Task: estimate the r2SCAN result for the point defect In(Ge) in L12 Ni₃Ge (1 in every 8 substituted).
Answer: density of states N(E) averaged over approximately EF ± 0.4 eV 0.722 states/eV per atom

Task: estimate the r2SCAN result for rhombohedral TaMo₆ (space group R-3).
Answer: density of states N(E) averaged over approximately EF ± 0.4 eV 0.511 states/eV per atom

Q: What does BEEF-vdW give for tetragonal Mo₃B₂ (space group P4/mbm)?
A: The density of states N(E) averaged over approximately EF ± 0.4 eV is 0.541 states/eV per atom.

Q: What does r2SCAN give for the point defect Er(Dy) in cubic DyNi₄Cd (space group F-43m) (1 in every 4 substituted) (remark: not the ground state)?
A: The density of states N(E) averaged over approximately EF ± 0.4 eV is 1.220 states/eV per atom, the electron spin polarization in an energy window around EF is -54.18 %, the total spin moment per cell is 20.52 μB and the max. atomic spin moment ms is 4.803 μB.